Formula & Symmetry & System & Functional & Result & observed \\
\hline
Hf$_2$Nb$_2$Fe$_4$Ge$_3$Si$_4$ & Cmm2 & - & r2SCAN meta-GGA & density 7.65 g/cm³; energy above competing phases 175 meV/atom; cohesive energy 5.30 eV/atom; states at Fermi level 0.52 per eV per atom & - \\
BaPt$_5$In$_2$ & Cmc2$_1$ & - & r2SCAN meta-GGA & formation energy -0.61 eV/atom & - \\
Bi$_2$Sn$_2$O$_5$ & P$\bar{1}$ & - & r²SCAN+rVV10 & net magnetic moment 0.00 μB/atom & - \\
Ta$_{11}$Te$_4$ & P2/m & without spin polarization & r2SCAN meta-GGA & volume 23.8 Å³/atom & - \\
AgScIr$_2$O$_6$ & C2/m & - & r2SCAN meta-GGA & volume 11.8 Å³/atom & - \\
NaZnBi & P63mc & - & r²SCAN+rVV10 & volume 24.0 Å³/atom & - \\
TlAgBiF$_6$ & Cmmm & - & r2SCAN meta-GGA & density 7.53 g/cm³; energy above competing phases 42 meV/atom; cohesive energy 3.45 eV/atom & - \\
Zn & P6/mmm & - & r²SCAN+rVV10 & density 6.57 g/cm³; cohesive energy 1.54 eV/atom; states at Fermi level 0.249 per eV per atom & Zn (P63/mmc): density 7130 kg/m³ (293 K), cohesive energy 31.2 kcal/mol, or 1.35 eV per atom (298 K) \\